When a-InGaZnO (In:Ga:Zn = 4:2:3) with one O atom replaced by Cl (mean over sites, Fermi level at the conduction band minimum, against ½Cl2 and ½O2) is calculated with HSE (remark: a learned potential made the glass; not checked against measurements), the E_f (q = +1) is 1.72 eV.
When Br on O's site in alpha-Al2O3 (R-3c) (charge +1, no free-carrier scattering, 1e20 defects/cm³, averaged over directions) is calculated with r2SCAN + T-matrix and Boltzmann transport (remark: this method missed its lab check on dopants that give free carriers; the defect's scattering is probably a little low), the lattice contribution to thermal conductivity at 300 K including boundary scattering with Lb = 20 nm is 10.6 W/mK, the lattice contribution to thermal conductivity at 300 K including boundary scattering with Lb = 100 nm is 16.4 W/mK and the lattice contribution to thermal conductivity at 300 K including boundary scattering with Lb = 1000 nm is 23.7 W/mK.
We ran optB86b-vdW on r2SCAN geometries on Na_Si in TaSi2 (P6222) (remark: not checked against measurements) and found that its dissolution energy of Na with elemental bulk Na and Si as reference states is 2.96 eV.
We ran transition-state theory on rev-vdW-DF2//r2SCAN+rVV10 on the reaction [C2H5S]* + HfCl4 → Cl* + [C2H5S]HfCl3 at a full inhibitor layer of ethanethiol (bound by EtSH + OH* → C2H5S* + H2O; 3.3 per nm²), less one molecule per cell, on amorphous HfO2 with 6.7×10¹⁴ OH/cm² (at a gas pressure of 10 Pa, in a 1.19 nm² simulation cell) (remark: not checked against measurements; from a constrained structure, not a true saddle; in the adsorbed product the ligand only bridges to the surface; one patch of a glass that a learned potential made; the true top may be higher; with estimated vibrations) and found that its lg(r_net / s⁻¹) per site, competing pathways excluded, T = 150 °C is -1.2, its lg(r_net / s⁻¹) per site, competing pathways excluded, T = 250 °C is 2.8 and its lg(r_net / s⁻¹) per site, competing pathways excluded, T = 350 °C is 3.9.
We ran HSE06//r2SCAN+rVV10 on the reaction HCl(g) → HCl(surface, split or whole) on HCl-treated bixbyite In2O3(111) (bare before treatment, 6.8 HCl/nm² adsorbed) (A = 1.78 nm² per surface cell) (remark: not checked against measurements; a rebuilt layer, which a real surface needn't reach) and found that its average ΔE of reaction over the coverage range from zero to the present coverage is -1.40 eV and its mean reaction energy between 5.1 nm⁻² and this coverage is -1.10 eV.
We ran HISS on oxygen vacancy in 3:1:2 amorphous In-Ga-Zn oxide (In:Ga:Zn cation ratio) (sample #4, 168 atoms) (remark: a learned potential made the glass; not checked against measurements; corrected for the glass's own relaxation) and found that its E_CBM − ε(+2/0), each charge state in its own ground-state site is -0.01 eV.
We ran DD-PBE0 on HSE06 geometries on N_O in ZnO (charge +1, spin 1, about C1 symmetry, nucleus: N with 4 Zn at 2.01 to 2.25 Å, part of the defect and with the most spin) (remark: this charge is never the stable one) and found that its ¹⁴N Fermi contact hyperfine constant is 14.9 MHz, its ¹⁴N anisotropic hyperfine constant b (A∥ = a + 2b) is -17.1 MHz, its quadrupolar coupling constant CQ for nitrogen-14 is -6.11 MHz and its ∫(ρ↑ − ρ↓) dV over the atom's Voronoi cell is 1.413 electrons.
When Y_Ca in CaF2 (Fm-3m) (lowest formation energy configuration for each q) is calculated with DD-r2SCAN (remark: not checked against measurements), the ΔV_rel (q = +1, EF = EV) is 0.0 Å^3, the relaxation volume of the defect with charge +1, electron chemical potential at the CBM is 11.3 Å^3, the formation energy shift per percent of tensile biaxial (001) strain, q = +1, at EF = EV is 0 meV/% and the dE^f/dε under [110] uniaxial tension, charge state +1, EF = EV is 0 meV/%.
We ran r2SCAN + a Boltzmann size-effect model on B2 RhAl (Pm-3m) (J ∥ [100] on (001), single crystal, Fuchs-Sondheimer-type diffuse surfaces with p = 0) (remark: not checked against measurements; its bulk resistivity comes from a calculation that missed its lab check) and found that its electrical resistivity as a 5 nm thin film at 295 K is 32.9 uOhm cm, its electrical resistivity as a 10 nm thin film at 295 K is 19.4 uOhm cm and its electrical resistivity as a 20 nm thin film at 295 K is 12.0 uOhm cm.
We ran r2SCAN+rVV10 on the ligand transfer Cl* + Hacac → acac* + HCl, which hands acac to a top Cu atom (originally bonded to 3 Cl) on CuCl(110) (1.60 nm² cell) (remark: the product has a lower form; the whole slab distorted, so it may not be the real surface) and found that its length of the O–Cu bond formed in the reaction, in the product geometry is 2.18 Å.
We ran HSE on Si migration by the interstitial mechanism in HfZrO4 (Pc) (an ordered alloy, path: the lowest for long-range travel along one line, charge +4) (remark: not checked against measurements) and found that its activation barrier for hopping is 2.22 eV.
When the ligand transfer F* + SiCl2(CH3)2 → Cl* + SiFCl(CH3)2, which hands Cl to a top Hf atom (originally bonded to 6 F) on HfF4(100) surface (A = 1.52 nm² per surface cell) is calculated with HSE06-D3(BJ)//r2SCAN+rVV10 (remark: r2SCAN+rVV10 missed its lab check on barriers), the activation energy from the adsorbed state is 1.01 eV, the saddle-point energy relative to the separated reactants is 0.11 eV, the reverse activation barrier relative to the adsorbed products is 0.99 eV and the overall activation barrier including product desorption (maximum energy increase from any state to a subsequent one) is 1.01 eV.